Calculated properties

We ran DFT-r2SCAN on a Ga atom (bonded to 4 O; to 5 O without the defect; 2.33 Å from the defect) at an O vacancy (charge +2; the missing O was bonded to 3 Ga; nearest metals Ga at 2.2 Å, Ga at 2.3 Å, Ga at 2.4 Å, Ga at 2.9 Å and Ga at 3.3 Å) in amorphous ternary oxide containing gallium and zinc in a mole ratio of 5 to 1 (remark: such values missed their lab check; a learned potential made the glass) and found that its C_Q(⁷¹Ga) is 12.3 MHz and its asymmetry parameter η of the electric field gradient tensor is 0.41.